Computed values

## In3Al3P5Sb (P3m1), Pb substituting for Al (site 2 of 3), 1 in 12
DFT-r2SCAN results
density of states within about 0.4 eV of the Fermi level: 0.077 states/eV per atom

## orthorhombic CaMn2NP (Cmcm, No. 63)
DFT-PBEsol results
volume: 12.3 Å³ per atom